hexagonal MnPtY (space group P$\bar{6}$2m, no. 189) by r2SCAN meta-GGA => D$_{calc}$ 9.26 g/cm³, energy relative to competing phases 9 meV atom⁻¹, atomisation energy per atom 5.24 eV per atom, total DOS at the Fermi energy 0.77 per eV per atom
triclinic CuF$_7$TiTl (space group P$\bar{1}$, no. 2) by r2SCAN+U => magnetic moment per atom 0.00 μB per atom
tetragonal vanadium dioxide (space group I4/mmm, no. 139) by r2SCAN+U => magnetic moment per atom 0.00 μB per atom
orthorhombic BNbOTi (space group Cmcm, no. 63) by DFT (PBE) => compression modulus 236 GPa